B2GP-PLYP-D3(BJ)//ωB97X-D3(BJ) gives gaseous WCl5(NMe3) (name: pentachloro(trimethylamine)tungsten) (remark: not checked against measurements) a vertical ionization energy of 7.78 eV, an adiabatic ionization energy of 7.69 eV, a vertical electron affinity of 2.76 eV, an adiabatic electron affinity of 3.06 eV and an anion vertical detachment energy of 3.23 eV. ωB97M-V//ωB97X-D3(BJ) predicts that gaseous Cu(acac)(py) (name: (acetylacetonato)(pyridine)copper) (remark: not checked against measurements; the double hybrid and the other functionals disagree) has a vertical ionization energy of 6.75 eV and an adiabatic ionization energy of 6.32 eV. CCSD(T)//ωB97X-D3(BJ) gives gaseous Co(CO)3(NO) (name: tricarbonyl(nitrosyl)cobalt) a vertical ionization energy of 8.51 eV. PBE0-D3(BJ)//ωB97X-D3(BJ) predicts that gaseous SbCl3(thf) (name: trichloro(tetrahydrofuran)antimony) (remark: not checked against measurements) has a vertical ionization energy of 9.56 eV, an adiabatic ionization energy of 8.95 eV, a vertical electron affinity of 0.21 eV, an adiabatic electron affinity (the anion is in loosely held pieces) of 1.74 eV and an anion vertical detachment energy (the anion is in loosely held pieces) of 3.67 eV. CCSD(T)//ωB97X-D3(BJ) gives gaseous TeH(NHtBu) (name: (tert-butylamido)hydridotellurium) (remark: not checked against measurements) a vertical ionization energy of 8.30 eV, an adiabatic electron affinity (the anion is in loosely held pieces) of 0.47 eV and an anion vertical detachment energy (the anion is in loosely held pieces) of 2.41 eV. r2SCAN-D4//ωB97X-D3(BJ) predicts that gaseous TePhCl (name: chloro(phenyl)tellurium) (remark: not checked against measurements) has a vertical ionization energy of 7.97 eV, an adiabatic ionization energy of 7.69 eV, a vertical electron affinity of 0.88 eV, an adiabatic electron affinity of 1.85 eV and an anion vertical detachment energy of 2.67 eV. r2SCAN-D4//ωB97X-D3(BJ) gives gaseous PdCl2(tmeda) (name: dichloro(tetramethylethylenediamine)palladium) (remark: not checked against measurements) a vertical ionization energy of 7.78 eV, an adiabatic ionization energy of 7.89 eV, a vertical electron affinity of 0.41 eV, an adiabatic electron affinity of 1.14 eV and an anion vertical detachment energy of 1.98 eV. r2SCAN-D4//ωB97X-D3(BJ) predicts that gaseous MgCp(OtBu) (name: (tert-butoxo)(cyclopentadienyl)magnesium) (remark: not checked against measurements) has a vertical ionization energy of 8.04 eV and an adiabatic ionization energy of 8.02 eV. PBE0-D3(BJ)//ωB97X-D3(BJ) gives gaseous W(CO)5(PMe3) (name: pentacarbonyl(trimethylphosphine)tungsten) (remark: not checked against measurements) a vertical ionization energy of 7.66 eV and an adiabatic ionization energy of 7.52 eV. PBE0-D3(BJ)//ωB97X-D3(BJ) predicts that gaseous IrCp(CO)(NCMe) (name: (acetonitrile)(carbonyl)(cyclopentadienyl)iridium) (remark: not checked against measurements) has a vertical ionization energy of 7.40 eV, an adiabatic ionization energy (the cation is rearranged) of 6.20 eV and an anion vertical detachment energy of 2.18 eV. r2SCAN-D4//ωB97X-D3(BJ) predicts that gaseous YH(NMe2)2 (name: bis(dimethylamido)hydridoyttrium) (remark: not checked against measurements) has a vertical ionization energy of 7.12 eV, an adiabatic ionization energy of 6.93 eV, a vertical electron affinity of 0.35 eV, an adiabatic electron affinity of 0.55 eV and an anion vertical detachment energy of 0.72 eV. PBE0-D3(BJ)//ωB97X-D3(BJ) predicts that gaseous AsCl2(hmds) (name: (bis(trimethylsilyl)amino)dichloroarsine) (remark: not checked against measurements) has a vertical ionization energy of 8.87 eV, an adiabatic ionization energy of 8.38 eV, an adiabatic electron affinity of 1.65 eV and an anion vertical detachment energy of 3.44 eV.